When HfTi2AlC4 (hafnium titanium aluminum carbide) (Pmmm) is calculated with HSE (remark: doubtful: it includes the strain energy of another functional's geometry), the energy of formation is -0.51 eV/atom.

We ran r²SCAN on B5N4As (Imm2) and found that its energy of formation is -0.58 eV/atom.